Computed values

tetragonal ScRhPtIn in I-4m2, no. 119 by r2SCAN+SOC => density of states within about 0.2 eV of the Fermi level 0.274 states/eV per atom, mean Fermi velocity 7.185 10⁵ m/s
rhombohedral SrSb2HfO6 in R3, no. 146 by MACE-MPA-0 (machine-learned potential) => shear modulus (Hill average) 19.06 GPa, Young's modulus (Hill average) 50.15 GPa, elastic constant C11 102.6 GPa, elastic constant C12 58.06 GPa, elastic constant C13 17.81 GPa, elastic constant C33 54.60 GPa
trigonal CdPb2Se3 in P-3m1, no. 164 by vdW-DF-C09 => calculated band gap 0.48 eV
Ta3Mo2 in I4/mmm by LDA+SOC => density of states within about 0.2 eV of the Fermi level 0.856 states/eV per atom
hexagonal TiVC2 in P-6m2, no. 187 by DFT (LDA) => density of states within about 0.2 eV of the Fermi level 0.343 states/eV per atom, mean Fermi velocity 4.379 10⁵ m/s
orthorhombic ordered HgSe0.75S0.25 in Amm2, no. 38, -3% uniaxial deformation along [010] by Stillinger-Weber (force field) => energy relative to the unstrained cell 4.276 meV/atom, uniaxial stress, positive in tension -1.577 GPa
tetragonal Zn3CoN in P4/mmm, no. 123, +2% uniaxial deformation along [001] by SevenNet-0 (machine-learned potential) => volume 12.4 Å³/atom
rhombohedral strontium fluorotitanate in R-3m, no. 166, -2.25% biaxial strain parallel to (0001) by HISS => calculated smallest direct gap 7.646 eV
orthorhombic PtPbSeTe in Amm2, no. 38 by hybrid DFT (HSE06) => density of states within about 0.4 eV of the Fermi level 0.401 states/eV per atom
MgBiS2Br in C2/m by DFT (LDA) => mean electron mass 0.37 m_e
tetragonal Zr4Nb3 in I4/mmm, no. 139 by hybrid DFT (HSE06) => lowest optical phonon at the zone centre (negative if imaginary) 48.30 cm⁻¹
tetragonal MoPtAl2 in P4/mmm, no. 123, lattice fixed to that of MoCuAl2 by HISS => density of states within about 0.2 eV of the Fermi level 0.190 states/eV per atom, mean Fermi velocity 5.855 10⁵ m/s